Calculated properties

Q: What does r2SCAN ΔSCF on r2SCAN+rVV10 geometries give for a C atom (bonded to H, 2 C and Ru; one of 5 alike) of intact adsorbed (2,4-dimethylpentadienyl)(ethylcyclopentadienyl)ruthenium on dried a-SiO2 slab with a free OH coverage of 1.4 nm⁻² and strained Si exposed at the surface (0.69 nm⁻² coverage) (remark: not checked against measurements; one small patch, and a learned potential made the glass; the surface is metastable, as it has a lower form)?
A: The core-level C 1s binding-energy shift (relative to C bonded to H, 2 C and Ru in gaseous Ru(EtCp)(dmpd), a mean over 5 such atoms) is 1.94 eV, the initial-state part of the C 1s shift (relative to C bonded to H, 2 C and Ru in gaseous Ru(EtCp)(dmpd), a mean over 5 such atoms) is 2.46 eV and the final-state (screening) part of the C 1s shift (relative to C bonded to H, 2 C and Ru in gaseous Ru(EtCp)(dmpd), a mean over 5 such atoms) is -0.52 eV.

Q: What does RPBE ΔSCF on r2SCAN+rVV10 geometries give for a C atom (bonded to 3 H and N; one of 6 alike) of intact adsorbed SiH(NMe2)3 on clean (110) surface of tungsten (0.88 nm⁻² coverage) (remark: not checked against measurements; at best metastable, as a reacted form is lower)?
A: The C 1s CLS (ref.: C bonded to 3 H and N in SiH(NMe2)3 gas, WF of adsorbate-free surface added) is -0.76 eV.

Q: What does r2SCAN ΔSCF on r2SCAN+rVV10 geometries give for a C atom (bonded to 3 H and Si; one of 5 alike) of intact adsorbed SiMe3(NHSiMe3) on fluorinated (001)-oriented m-HfO2 slab with 7.6 bridge-bonded F atoms per nm² (0.95 nm⁻² coverage) (remark: not checked against measurements; one of several forms of this termination; the surface is metastable, as it has a lower form)?
A: The core-level C 1s binding-energy shift (relative to C bonded to 3 H and Si in gaseous SiMe3(NHSiMe3)) is 0.12 eV, the initial-state part of the C 1s shift (relative to C bonded to 3 H and Si in gaseous SiMe3(NHSiMe3)) is 0.87 eV and the final-state (screening) part of the C 1s shift (relative to C bonded to 3 H and Si in gaseous SiMe3(NHSiMe3)) is -0.75 eV.

Task: estimate the PBEsol ΔSCF on r2SCAN+rVV10 geometries result for a C atom (bonded to H, 2 C and Co; C-C 1.46 Å, C-Co 2.11 Å) of intact adsorbed CoCp2 on clean (0001) surface of ruthenium (0.99 nm⁻² coverage) (remark: not checked against measurements; may be in another magnetic state).
Answer: C 1s BE shift from C with 4 bonded H neighbors in CH4 vapor (WF of the adsorbate-free surface added) -0.52 eV

Q: What does r2SCAN ΔSCF on r2SCAN+rVV10 geometries give for a C atom (in C8H27HfN4; bonded to 3 H and N; one of 8 alike) of reacted Hf(NMe2)4 (turned into C8H27HfN4 (with H3 from the slab, on O)) on TiN(111) with a mixed O/OH termination (O:OH = 2:1) filling all sites of the next N layer (0.62 nm⁻² coverage) (remark: not checked against measurements; an idealized termination; other products may be lower; the hole is probably overscreened in this small cell)?
A: The core-level C 1s binding-energy shift (relative to C bonded to 3 H and N in gaseous Hf(NMe2)4, a mean over 8 such atoms, after adding the adsorbate-free surface's work function) is -0.11 eV and the final-state (screening) part of the C 1s shift (relative to C bonded to 3 H and N in gaseous Hf(NMe2)4, a mean over 8 such atoms, after adding the adsorbate-free surface's work function) is -1.55 eV.

Q: What does PBEsol ΔSCF on r2SCAN+rVV10 geometries give for a C atom (in a molecule with no bond to the surface; bonded to 2 H, O and C; one of 4 alike) of intact adsorbed Si(OEt)4 on β-Si3N4(0001) with 6.0 NH2 and 6.0 NH per nm² (coverage 0.67 per nm²) (remark: not checked against measurements)?
A: The shift in C 1s binding energy relative to C bonded to 2 H, O and C in gas-phase Si(OEt)4 (TEOS) is -1.03 eV.

Task: estimate the HSE06 ΔSCF on r2SCAN+rVV10 geometries result for a C atom (in C2H5Zn; bonded to 2 H, C and Zn) of reacted ZnEt2 (split into C2H5Zn (on O) and C2H5 (on Al)) on pristine am-Al2O3 surface (0.90 nm⁻² coverage) (remark: not checked against measurements; one small patch, and a learned potential made the glass; other products may be lower).
Answer: core-level C 1s binding-energy shift relative to C bonded to 2 H, C and Zn in gaseous ZnEt2 -0.13 eV

Q: What does r2SCAN ΔSCF on r2SCAN+rVV10 geometries give for a C atom (bonded to 3 H and N; one of 8 alike) of intact adsorbed Zr(NMe2)4 on Ir(111) with one fcc-bound O atom per four top-layer Ir atoms (2×2 periodicity) (0.98 nm⁻² coverage) (remark: not checked against measurements)?
A: The core-level C 1s binding-energy shift (relative to C bonded to 3 H and N in gaseous Zr(NMe2)4, a mean over 8 such atoms, after adding the adsorbate-free surface's work function) is -0.81 eV, the initial-state part of the C 1s shift (relative to C bonded to 3 H and N in gaseous Zr(NMe2)4, a mean over 8 such atoms, after adding the adsorbate-free surface's work function) is 1.29 eV and the final-state (screening) part of the C 1s shift (relative to C bonded to 3 H and N in gaseous Zr(NMe2)4, a mean over 8 such atoms, after adding the adsorbate-free surface's work function) is -2.10 eV.

Task: estimate the HSE06 ΔSCF on r2SCAN+rVV10 geometries result for a C atom (bonded to 2 H and 2 C; one of 2 alike) of intact adsorbed BuSH on pristine p(2×2)-reconstructed Ge(100) with buckled dimers (0.78 nm⁻² coverage) (remark: not checked against measurements).
Answer: core-level C 1s binding-energy shift (relative to C bonded to 2 H and 2 C in gaseous BuSH, the lower in binding energy of 2 such) -0.71 eV

Task: estimate the r2SCAN ΔSCF on r2SCAN+rVV10 geometries result for a C atom (in C6H16N, which has no bond to the surface; bonded to 3 H and C; one of 3 alike) of reacted NEt3 (turned into C6H16N (with H from the slab, with no bond to the surface)) on OH-terminated anatase TiO2(001) (4.7 terminal OH nm⁻²) (0.78 nm⁻² coverage) (remark: not checked against measurements; the real surface's full reconstruction is left out; other products may be lower).
Answer: core-level C 1s binding-energy shift (relative to C bonded to 3 H and C in gaseous NEt3) 0.88 eV, initial-state part of the C 1s shift (relative to C bonded to 3 H and C in gaseous NEt3) 1.78 eV and final-state (screening) part of the C 1s shift (relative to C bonded to 3 H and C in gaseous NEt3) -0.90 eV

Task: estimate the r2SCAN ΔSCF on r2SCAN+rVV10 geometries result for a C atom (bonded to H, 2 C and Ru; C-C 1.50 to 1.51 Å, C-Ru 2.14 Å) of intact adsorbed RuCp2 on bare RuAl(110) (coverage 1.00 per nm²) (remark: not checked against measurements; partly dissociated, with a bond stretched by over 18%; at best metastable, as a reacted form is lower).
Answer: vacuum-referenced C 1s binding-energy shift (work function of the adsorbate-free surface added) vs. C bonded to H, 2 C and Ru in gas-phase bis(cyclopentadienyl)ruthenium -1.49 eV, initial-state part of the C 1s shift (relative to C bonded to H, 2 C and Ru in gaseous RuCp2, after adding the adsorbate-free surface's work function) 1.01 eV and final-state (screening) part of the C 1s shift (relative to C bonded to H, 2 C and Ru in gaseous RuCp2, after adding the adsorbate-free surface's work function) -2.50 eV

Task: estimate the HSE06 ΔSCF on r2SCAN+rVV10 geometries result for a C atom (in C2H6GaO; bonded to 2 H, C and Ga) of the adsorbed product of the step O-GaEt2* + H2O → O-GaEt(OH)* + C2H6 (earlier: GaEt3 binds at O-H and loses Et as C2H6) on hydroxylated β-Ga2O3(010) at a terminal OH coverage of 5.8 nm⁻² and a bridging OH coverage of 5.8 nm⁻² (0.73 nm⁻² coverage) (remark: not checked against measurements; the product may have lower forms).
Answer: C 1s CLS relative to C bonded to 2 H, C and Ga in gas-phase TEGa -0.04 eV

Q: What does PBEsol ΔSCF on r2SCAN+rVV10 geometries give for a C atom (in C8H13Pt; bonded to H, 2 C and Pt, and to Mo of the surface) of the adsorbed product of the step Pt(MeCp)Me3 → Pt(MeCp)Me2* + Me* on clean (110) surface of molybdenum (0.89 nm⁻² coverage) (remark: not checked against measurements; the product may have lower forms)?
A: The core-level C 1s binding-energy shift (relative to C bonded to H, 2 C and Pt in gaseous Pt(MeCp)Me3, C-C 1.43 Å, C-Pt 2.33 Å, after adding the adsorbate-free surface's work function) is -0.86 eV.

Task: estimate the PBEsol ΔSCF on r2SCAN+rVV10 geometries result for a C atom (bonded to H, 2 C and Pt, and to Zr of the surface) of intact adsorbed Pt(MeCp)Me3 on ZrO2(-111) (monoclinic, hydroxylated, bridging OH at 4.5 nm⁻²) (0.75 nm⁻² coverage) (remark: not checked against measurements).
Answer: core-level C 1s binding-energy shift (relative to C bonded to H, 2 C and Pt in gaseous Pt(MeCp)Me3, 1.41, 1.43 and 2.33 Å from its heavy neighbours) -1.11 eV

Q: What does PBEsol ΔSCF on r2SCAN+rVV10 geometries give for a C atom (in C2H3O2; bonded to 3 H and C) of reacted acetic acid (split into C2H3O2 (on Zn) and H (on O)) on hydroxylated wurtzite ZnO(10-10), with 3.0 terminal OH, 3.0 bridging OH and 3.0 H2O per nm² (coverage 0.75 per nm²) (remark: not checked against measurements; other products may be lower)?
A: The BE(C 1s) − BE(C 1s, C bonded to 3 H and C in AcOH gas) is -1.49 eV.

Task: estimate the r2SCAN ΔSCF on r2SCAN+rVV10 geometries result for a C atom (in C3H9Si; bonded to 3 H and Si; C-Si 1.85 Å) of reacted SiMe3Cl (split into C3H9Si (on O) and Cl (on Y)) on bixbyite Y2O3(111) fluorinated to 3.1 bridge-bonded F atoms nm⁻² (0.52 nm⁻² coverage) (remark: not checked against measurements; other products may be lower).
Answer: C 1s photoelectron line shift in binding energy, with C coordinated to 3 H and one Si in TMCS vapor set to zero -1.18 eV, ground-state (initial-state) contribution to the C 1s binding-energy shift relative to C bonded to 3 H and Si in gaseous SiMe3Cl -0.20 eV and core-hole screening contribution to the carbon 1s shift relative to C bonded to 3 H and Si in gaseous Me3SiCl -0.98 eV